## YHg [Pm-3m]
PBEsol + Boltzmann transport with electron-phonon scattering results
remark: the same calculation in r2SCAN missed its lab check on Hall coefficients for a constant mean free path; the functionals disagree on the Hall coefficient's sign
ordinary R_H (295 K, B → 0): -1.27 ×10⁻¹⁰ m³/C
phonon-limited μ_H(295 K): 2.9 cm² V⁻¹ s⁻¹

## FeB-type hafnium monosilicide, r2SCAN structure, axes b < c < a
HSE06 + Boltzmann transport with a constant relaxation time results
remark: the same calculation in r2SCAN missed its lab check on Hall coefficients for a constant mean free path
ordinary Hall coefficient for B ∥ a and ω_cτ ≪ 1 at 295 K (R_H < 0 for electrons): -14.6 ×10⁻¹⁰ m³/C
low-field Hall coefficient R_0 for H ∥ b at T = 295 K: -28.1 ×10⁻¹⁰ m³/C
R_H (ordinary, B → 0, B ∥ c, T = 295 K, negative if electron-like): -11.0 ×10⁻¹⁰ m³/C
direction-averaged initial slope dρ_H/dB of the ordinary Hall resistivity at 295 K (negative if electron-like): -17.9 ×10⁻¹⁰ m³/C

## L12-ordered CuAu3, r2SCAN structure
r2SCAN + Boltzmann transport with a constant relaxation time results
remark: this method missed its lab check on Hall coefficients for a constant mean free path
ordinary R_H (295 K, B → 0): -0.669 ×10⁻¹⁰ m³/C

## tetragonal HfCuSiAs [No. 129], r2SCAN structure
PBEsol + Boltzmann transport with a constant mean free path results
remark: the same calculation in r2SCAN missed its lab check; a component's sign depends on the scattering that is assumed; so anisotropic that a polycrystal's value can lie far from the mean
ordinary Hall coefficient for B ∥ a and ω_cτ ≪ 1 at 295 K (R_H < 0 for electrons): -9.41 ×10⁻¹⁰ m³/C
R_H (ordinary, B → 0, B ∥ c, T = 295 K, negative if electron-like): -0.993 ×10⁻¹⁰ m³/C
direction-averaged initial slope dρ_H/dB of the ordinary Hall resistivity at 295 K (negative if electron-like): -6.60 ×10⁻¹⁰ m³/C

## LaCuSi [P63/mmc], r2SCAN structure
r2SCAN + spin-orbit coupling + Boltzmann transport with a constant mean free path results
remark: the same calculation in r2SCAN missed its lab check; the mean Hall coefficient's sign depends on the scattering that is assumed; so anisotropic that a polycrystal's value can lie far from the mean
ordinary Hall coefficient for B ∥ a and ω_cτ ≪ 1 at 295 K (R_H < 0 for electrons): -15.9 ×10⁻¹⁰ m³/C
R_H (ordinary, B → 0, B ∥ c, T = 295 K, negative if electron-like): -2.86 ×10⁻¹⁰ m³/C
direction-averaged initial slope dρ_H/dB of the ordinary Hall resistivity at 295 K (negative if electron-like): -11.5 ×10⁻¹⁰ m³/C

## D019 Al3Y [No. 194], r2SCAN structure
PBEsol + Boltzmann transport with a constant relaxation time results
remark: the same calculation in r2SCAN missed its lab check on Hall coefficients for a constant mean free path; so anisotropic that a polycrystal's value can lie far from the mean
ordinary Hall coefficient for B ∥ a and ω_cτ ≪ 1 at 295 K (R_H < 0 for electrons): 4.32 ×10⁻¹⁰ m³/C
R_H (ordinary, B → 0, B ∥ c, T = 295 K, negative if electron-like): 1.28 ×10⁻¹⁰ m³/C
direction-averaged initial slope dρ_H/dB of the ordinary Hall resistivity at 295 K (negative if electron-like): 3.31 ×10⁻¹⁰ m³/C

## La3Ta2N6 [I4/mmm], r2SCAN structure
HSE06 + Boltzmann transport with a constant relaxation time results
remark: the same calculation in r2SCAN missed its lab check on Hall coefficients for a constant mean free path; so anisotropic that a polycrystal's value can lie far from the mean; numerically unsure, as it hardly conducts in one direction
ordinary Hall coefficient for B ∥ a and ω_cτ ≪ 1 at 295 K (R_H < 0 for electrons): -12.9 ×10⁻¹⁰ m³/C
R_H (ordinary, B → 0, B ∥ c, T = 295 K, negative if electron-like): -13.4 ×10⁻¹⁰ m³/C
direction-averaged initial slope dρ_H/dB of the ordinary Hall resistivity at 295 K (negative if electron-like): -13.1 ×10⁻¹⁰ m³/C

## hexagonal TiPdGe [No. 189], r2SCAN structure
HSE06 + Boltzmann transport with a constant relaxation time results
remark: the same calculation in r2SCAN missed its lab check on Hall coefficients for a constant mean free path; the mean Hall coefficient's sign depends on the scattering that is assumed
ordinary Hall coefficient for B ∥ a and ω_cτ ≪ 1 at 295 K (R_H < 0 for electrons): 26.4 ×10⁻¹⁰ m³/C
R_H (ordinary, B → 0, B ∥ c, T = 295 K, negative if electron-like): 20.3 ×10⁻¹⁰ m³/C
direction-averaged initial slope dρ_H/dB of the ordinary Hall resistivity at 295 K (negative if electron-like): 24.4 ×10⁻¹⁰ m³/C

## hexagonal MoNiP2 [No. 194], r2SCAN structure
LAK + Boltzmann transport with a constant relaxation time results
remark: the same calculation in r2SCAN missed its lab check on Hall coefficients for a constant mean free path; the mean Hall coefficient's sign depends on the scattering that is assumed
ordinary Hall coefficient for B ∥ a and ω_cτ ≪ 1 at 295 K (R_H < 0 for electrons): 6.32 ×10⁻¹⁰ m³/C
R_H (ordinary, B → 0, B ∥ c, T = 295 K, negative if electron-like): -8.05 ×10⁻¹⁰ m³/C
direction-averaged initial slope dρ_H/dB of the ordinary Hall resistivity at 295 K (negative if electron-like): 1.53 ×10⁻¹⁰ m³/C

## hexagonal BaZnPb [No. 194], r2SCAN structure
PBEsol + Boltzmann transport with a constant mean free path results
remark: the same calculation in r2SCAN missed its lab check; a component's sign depends on the scattering that is assumed; so anisotropic that a polycrystal's value can lie far from the mean
ordinary Hall coefficient for B ∥ a and ω_cτ ≪ 1 at 295 K (R_H < 0 for electrons): -44.6 ×10⁻¹⁰ m³/C
R_H (ordinary, B → 0, B ∥ c, T = 295 K, negative if electron-like): -47.8 ×10⁻¹⁰ m³/C
direction-averaged initial slope dρ_H/dB of the ordinary Hall resistivity at 295 K (negative if electron-like): -45.6 ×10⁻¹⁰ m³/C

## orthorhombic Ni3Sn2, r2SCAN structure, axes b < a < c
r2SCAN + spin-orbit coupling + Boltzmann transport with a constant mean free path results
remark: the same calculation in r2SCAN missed its lab check
ordinary Hall coefficient for B ∥ a and ω_cτ ≪ 1 at 295 K (R_H < 0 for electrons): 1.45 ×10⁻¹⁰ m³/C
low-field Hall coefficient R_0 for H ∥ b at T = 295 K: 2.83 ×10⁻¹⁰ m³/C
R_H (ordinary, B → 0, B ∥ c, T = 295 K, negative if electron-like): 0.155 ×10⁻¹⁰ m³/C
direction-averaged initial slope dρ_H/dB of the ordinary Hall resistivity at 295 K (negative if electron-like): 1.48 ×10⁻¹⁰ m³/C

## orthorhombic YAu3 [No. 59], r2SCAN structure, axes a < c < b
HSE06 + Boltzmann transport with a constant relaxation time results
remark: the same calculation in r2SCAN missed its lab check on Hall coefficients for a constant mean free path; the mean Hall coefficient's sign depends on the scattering that is assumed
ordinary Hall coefficient for B ∥ a and ω_cτ ≪ 1 at 295 K (R_H < 0 for electrons): -2.68 ×10⁻¹⁰ m³/C
low-field Hall coefficient R_0 for H ∥ b at T = 295 K: -2.90 ×10⁻¹⁰ m³/C
R_H (ordinary, B → 0, B ∥ c, T = 295 K, negative if electron-like): 1.19 ×10⁻¹⁰ m³/C
direction-averaged initial slope dρ_H/dB of the ordinary Hall resistivity at 295 K (negative if electron-like): -1.46 ×10⁻¹⁰ m³/C

## Ca2Pt2In [C2/c], r2SCAN structure, axes b < c < a
r2SCAN + Boltzmann transport with a constant relaxation time results
remark: this method missed its lab check on Hall coefficients for a constant mean free path; the mean Hall coefficient's sign depends on the scattering that is assumed
direction-averaged initial slope dρ_H/dB of the ordinary Hall resistivity at 295 K (negative if electron-like): -3.82 ×10⁻¹⁰ m³/C

## Y4C5 [Pbam], r2SCAN structure, axes c < a < b
LAK + Boltzmann transport with a constant mean free path results
remark: the same calculation in r2SCAN missed its lab check
ordinary Hall coefficient for B ∥ a and ω_cτ ≪ 1 at 295 K (R_H < 0 for electrons): -2.12 ×10⁻¹⁰ m³/C
low-field Hall coefficient R_0 for H ∥ b at T = 295 K: -4.08 ×10⁻¹⁰ m³/C
R_H (ordinary, B → 0, B ∥ c, T = 295 K, negative if electron-like): 10.3 ×10⁻¹⁰ m³/C
direction-averaged initial slope dρ_H/dB of the ordinary Hall resistivity at 295 K (negative if electron-like): 1.36 ×10⁻¹⁰ m³/C

## hexagonal Ba5Ga5Pb [No. 187], r2SCAN structure
LAK + Boltzmann transport with a constant mean free path results
remark: the same calculation in r2SCAN missed its lab check; may not be converged
ordinary Hall coefficient for B ∥ a and ω_cτ ≪ 1 at 295 K (R_H < 0 for electrons): 13.9 ×10⁻¹⁰ m³/C
R_H (ordinary, B → 0, B ∥ c, T = 295 K, negative if electron-like): -1.95 ×10⁻¹⁰ m³/C
direction-averaged initial slope dρ_H/dB of the ordinary Hall resistivity at 295 K (negative if electron-like): 8.64 ×10⁻¹⁰ m³/C

## PdAsS [P213], r2SCAN structure
r2SCAN + spin-orbit coupling + Boltzmann transport with a constant mean free path results
remark: the same calculation in r2SCAN missed its lab check; the mean Hall coefficient's sign depends on the scattering that is assumed
ordinary R_H (295 K, B → 0): 5.16 ×10⁻¹⁰ m³/C

## hcp cadmium metal [No. 194], r2SCAN structure
HSE06 + Boltzmann transport with a constant mean free path results
remark: the same calculation in r2SCAN missed its lab check; the mean Hall coefficient's sign depends on the scattering that is assumed
ordinary Hall coefficient for B ∥ a and ω_cτ ≪ 1 at 295 K (R_H < 0 for electrons): -0.024 ×10⁻¹⁰ m³/C
R_H (ordinary, B → 0, B ∥ c, T = 295 K, negative if electron-like): 4.61 ×10⁻¹⁰ m³/C
direction-averaged initial slope dρ_H/dB of the ordinary Hall resistivity at 295 K (negative if electron-like): 1.52 ×10⁻¹⁰ m³/C

## tetragonal SrAu2Sn2 [No. 129], r2SCAN structure
PBEsol + Boltzmann transport with a constant mean free path results
remark: the same calculation in r2SCAN missed its lab check
ordinary Hall coefficient for B ∥ a and ω_cτ ≪ 1 at 295 K (R_H < 0 for electrons): 4.81 ×10⁻¹⁰ m³/C
R_H (ordinary, B → 0, B ∥ c, T = 295 K, negative if electron-like): -1.64 ×10⁻¹⁰ m³/C
direction-averaged initial slope dρ_H/dB of the ordinary Hall resistivity at 295 K (negative if electron-like): 2.66 ×10⁻¹⁰ m³/C

## SrZn5 [P6/mmm], r2SCAN structure
r2SCAN + Boltzmann transport with a constant mean free path results
remark: this method missed its lab check
ordinary Hall coefficient for B ∥ a and ω_cτ ≪ 1 at 295 K (R_H < 0 for electrons): 1.72 ×10⁻¹⁰ m³/C
R_H (ordinary, B → 0, B ∥ c, T = 295 K, negative if electron-like): 0.203 ×10⁻¹⁰ m³/C
direction-averaged initial slope dρ_H/dB of the ordinary Hall resistivity at 295 K (negative if electron-like): 1.22 ×10⁻¹⁰ m³/C

## trigonal LiZrSe2 [No. 164], r2SCAN structure
r2SCAN + Boltzmann transport with a constant mean free path results
remark: this method missed its lab check; the lattice has imaginary phonons at 295 K in one or more functionals; so anisotropic that a polycrystal's value can lie far from the mean
ordinary Hall coefficient for B ∥ a and ω_cτ ≪ 1 at 295 K (R_H < 0 for electrons): -2.12 ×10⁻¹⁰ m³/C
R_H (ordinary, B → 0, B ∥ c, T = 295 K, negative if electron-like): -3.89 ×10⁻¹⁰ m³/C
direction-averaged initial slope dρ_H/dB of the ordinary Hall resistivity at 295 K (negative if electron-like): -2.71 ×10⁻¹⁰ m³/C

## Au (gold), r2SCAN structure
HSE06 + Boltzmann transport with a constant relaxation time results
remark: the same calculation in r2SCAN missed its lab check on Hall coefficients for a constant mean free path
ordinary R_H (295 K, B → 0): -0.791 ×10⁻¹⁰ m³/C

## monoclinic BaIr2Si2 [No. 14], r2SCAN structure, axes b < c < a
r2SCAN + Boltzmann transport with a constant relaxation time results
remark: this method missed its lab check on Hall coefficients for a constant mean free path; so anisotropic that a polycrystal's value can lie far from the mean
direction-averaged initial slope dρ_H/dB of the ordinary Hall resistivity at 295 K (negative if electron-like): 1.70 ×10⁻¹⁰ m³/C

## ullmannite-type PdSbS [P213], r2SCAN structure
r2SCAN + Boltzmann transport with a constant mean free path results
remark: this method missed its lab check; the mean Hall coefficient's sign depends on the scattering that is assumed
ordinary R_H (295 K, B → 0): 8.06 ×10⁻¹⁰ m³/C

## hexagonal LiLuSn [No. 186], r2SCAN structure
r2SCAN + Boltzmann transport with a constant relaxation time results
remark: this method missed its lab check on Hall coefficients for a constant mean free path; a component's sign depends on the scattering that is assumed
ordinary Hall coefficient for B ∥ a and ω_cτ ≪ 1 at 295 K (R_H < 0 for electrons): 4.02 ×10⁻¹⁰ m³/C
R_H (ordinary, B → 0, B ∥ c, T = 295 K, negative if electron-like): 14.9 ×10⁻¹⁰ m³/C
direction-averaged initial slope dρ_H/dB of the ordinary Hall resistivity at 295 K (negative if electron-like): 7.64 ×10⁻¹⁰ m³/C

## Heusler Ru2NbAl, r2SCAN structure
PBEsol + Boltzmann transport with a constant relaxation time results
remark: the same calculation in r2SCAN missed its lab check on Hall coefficients for a constant mean free path; it has a gap, or nearly one, in some functional, so may be no metal
ordinary R_H (295 K, B → 0): -19.0 ×10⁻¹⁰ m³/C

## C15 Al2Ca [No. 227], r2SCAN structure
HSE06 + Boltzmann transport with a constant mean free path results
remark: the same calculation in r2SCAN missed its lab check
ordinary R_H (295 K, B → 0): 3.03 ×10⁻¹⁰ m³/C

## tetragonal La3Nb2N6 [No. 139], r2SCAN structure
r2SCAN + Boltzmann transport with a constant mean free path results
remark: this method missed its lab check; so anisotropic that a polycrystal's value can lie far from the mean; numerically unsure, as it hardly conducts in one direction
ordinary Hall coefficient for B ∥ a and ω_cτ ≪ 1 at 295 K (R_H < 0 for electrons): -25.3 ×10⁻¹⁰ m³/C
R_H (ordinary, B → 0, B ∥ c, T = 295 K, negative if electron-like): -10.5 ×10⁻¹⁰ m³/C
direction-averaged initial slope dρ_H/dB of the ordinary Hall resistivity at 295 K (negative if electron-like): -20.4 ×10⁻¹⁰ m³/C

## orthorhombic LaNiC2 (lanthanum nickel carbide) [No. 38], r2SCAN structure, axes a < b < c
r2SCAN + spin-orbit coupling + Boltzmann transport with a constant mean free path results
remark: the same calculation in r2SCAN missed its lab check; a component's sign depends on the scattering that is assumed; so anisotropic that a polycrystal's value can lie far from the mean
ordinary Hall coefficient for B ∥ a and ω_cτ ≪ 1 at 295 K (R_H < 0 for electrons): 4.13 ×10⁻¹⁰ m³/C
low-field Hall coefficient R_0 for H ∥ b at T = 295 K: -1.67 ×10⁻¹⁰ m³/C
R_H (ordinary, B → 0, B ∥ c, T = 295 K, negative if electron-like): -1.04 ×10⁻¹⁰ m³/C
direction-averaged initial slope dρ_H/dB of the ordinary Hall resistivity at 295 K (negative if electron-like): 0.472 ×10⁻¹⁰ m³/C

## B2 PdIn
PBEsol + Boltzmann transport with electron-phonon scattering results
remark: the same calculation in r2SCAN missed its lab check on Hall coefficients for a constant mean free path
ordinary R_H (295 K, B → 0): 0.719 ×10⁻¹⁰ m³/C
phonon-limited μ_H(295 K): 6.0 cm² V⁻¹ s⁻¹

## monoclinic IrTe2 (iridium ditelluride) [No. 12], r2SCAN structure, axes b < c < a
LAK + Boltzmann transport with a constant mean free path results
remark: the same calculation in r2SCAN missed its lab check; so anisotropic that a polycrystal's value can lie far from the mean
direction-averaged initial slope dρ_H/dB of the ordinary Hall resistivity at 295 K (negative if electron-like): -2.56 ×10⁻¹⁰ m³/C

## cubic Sc4Ru7Ge6 [No. 229], r2SCAN structure
r2SCAN + Boltzmann transport with a constant mean free path results
remark: this method missed its lab check; the mean Hall coefficient's sign depends on the scattering that is assumed; the bands' parts of the mean Hall coefficient nearly cancel, so unequal scattering could change even its sign
ordinary R_H (295 K, B → 0): 1.35 ×10⁻¹⁰ m³/C

## tetragonal Nb4CoSi [No. 124], r2SCAN structure
r2SCAN + spin-orbit coupling + Boltzmann transport with a constant relaxation time results
remark: the same calculation in r2SCAN missed its lab check on Hall coefficients for a constant mean free path; a component's sign depends on the scattering that is assumed
ordinary Hall coefficient for B ∥ a and ω_cτ ≪ 1 at 295 K (R_H < 0 for electrons): 2.73 ×10⁻¹⁰ m³/C
R_H (ordinary, B → 0, B ∥ c, T = 295 K, negative if electron-like): 2.01 ×10⁻¹⁰ m³/C
direction-averaged initial slope dρ_H/dB of the ordinary Hall resistivity at 295 K (negative if electron-like): 2.49 ×10⁻¹⁰ m³/C